DFT results

- Ta5Mo4Ni [P4/mmm], (110) surface, 6.8 Å film: HSE06 (remark: doubtful: it includes the strain energy of another functional's geometry) surface energy 2.94 J/m²
- Y6PtTe3S2 [C2/m], point defect Cl_S, substitution level 1/8: PBEsol substitution energy 1.33 eV
- CuInSiTe4 [I-4], point defect Pb_In, substitution level 1/5: r²SCAN substitution energy 1.02 eV
- SrAgBiSe3 [P21/m]: PBEsol hole mass (harmonic mean over directions) 1.188 m_e, shear modulus (Hill average) 21.58 GPa, Young's modulus (Hill average) 55.57 GPa, Poisson's ratio (Hill average) 0.287, longitudinal speed of sound in a polycrystal 3.284 km/s
- Cd2Zn4S3Se3 [Cm]: SOGGA11-X median energy of the optical transitions 8.720 eV
- CsTe4 [P21/c]: HSE06 calculated widest gap near the Fermi level 1.038 eV, calculated gap between filled and empty levels 1.038 eV
- TaNb4CN4 [I4mm]: PBEsol lowest optical phonon at the zone centre (negative if imaginary) 71.55 cm⁻¹
- VZnPt7 [Imm2]: r²SCAN volume 14.8 Å³ per atom